When P(C) (site 3 of 7) in Hf2Ta3V2C7 (R3m) (14.3% P-doped) is calculated with HSE12s, the density of states within about 0.4 eV of the Fermi level is 0.332 states/eV per atom.

We ran MS-PBEl on F substituting for N in Ti2ZnN (P63/mmc) (1 in 8) and found that its density of states within about 0.4 eV of the Fermi level is 0.509 states/eV per atom.

We ran mBEEF on Va(O)⁰ in Sc6Ga2O (Fm-3m) (calculated in a cell of 36 atoms) and found that its density of states within about 0.4 eV of the Fermi level is 0.999 states/eV per atom.

When O(N) (site 2 of 2) in Mo4N3 (Imm2) (16.7% O-doped) is calculated with r2SCAN, the density of states within about 0.4 eV of the Fermi level is 0.408 states/eV per atom.

We ran optB88-vdW on H(i)⁰ in Pt4S4Se3Te (P3m1) (calculated in a cell of 36 atoms) and found that its density of states within about 0.4 eV of the Fermi level is 0.245 states/eV per atom.

We ran r2SCAN on MnFeIr4Ga8 (C2/m) and found that its density of states within about 0.4 eV of the Fermi level is 0.319 states/eV per atom, its spin polarisation near the Fermi level is -31.10 %, its shear modulus (Hill average) is 50.70 GPa, its Young's modulus (Hill average) is 138.2 GPa, its highest zone-centre vibration of the computed cell is 265.1 cm⁻¹ and its largest spin moment on one atom is 3.721 μB.

When Ni(Rh) in face-centered cubic rhodium (1 out of 27) is calculated with r2SCAN, the density of states within about 0.4 eV of the Fermi level is 1.405 states/eV per atom.

When As(Al) (next to 6 Al and 8 Ru) in Ru2Al3 (I4/mmm) (16.7% As-doped) is calculated with WC (remark: doubtful: the average over energy may be far from the value at the Fermi level itself, and can even change the other way), the density of states within about 0.4 eV of the Fermi level is 0.354 states/eV per atom.

We ran mBEEF on Nb(Si)⁰ in Nb5Fe4Si4 (I4/m) (calculated in a cell of 26 atoms) and found that its density of states within about 0.4 eV of the Fermi level is 0.705 states/eV per atom.

We ran TM on PtAg3 (Pm-3m) and found that its density of states within about 0.4 eV of the Fermi level is 0.330 states/eV per atom.

We ran HSE06 on Va(Ge)⁰ (site 2 of 2) in Si2CGe (Pmc21) (calculated in a cell of 32 atoms) and found that its density of states within about 0.4 eV of the Fermi level is 0.083 states/eV per atom.

When Fe substituting for V (next to 8 V) in V8Rh (I4/mmm) (1 in 24) is calculated with r2SCAN, the density of states within about 0.4 eV of the Fermi level is 0.987 states/eV per atom.

When Al substituting for Ga (next to 4 Co and 4 Fe) in FeCo3Ga4 (P4/mmm) (25% Al) is calculated with AM05, the density of states within about 0.4 eV of the Fermi level is 0.673 states/eV per atom, the spin polarisation near the Fermi level is -13.01 %, the net spin moment of the cell is 0.265 μB and the largest spin moment on one atom is 0.316 μB.

We ran r2SCAN+rVV10 on Sb substituting for Te (site 8 of 8) in W2TiMoTe8 (P3m1) (1 in 24) and found that its density of states within about 0.4 eV of the Fermi level is 0.321 states/eV per atom.

When Va(Te)⁰ (next to 3 Co and 2 Nb) in NbCo2Te3 (P21/m) (calculated in a cell of 24 atoms) is calculated with r2SCAN, the density of states within about 0.4 eV of the Fermi level is 0.489 states/eV per atom, the spin polarisation near the Fermi level is -40.83 %, the net spin moment of the cell is 10.41 μB and the largest spin moment on one atom is 1.780 μB.

When Va(Hf)⁰ (next to 8 Zn) in Hf4IrZn3 (Pmmm) (calculated in a cell of 32 atoms) is calculated with r2SCAN, the density of states within about 0.4 eV of the Fermi level is 0.498 states/eV per atom.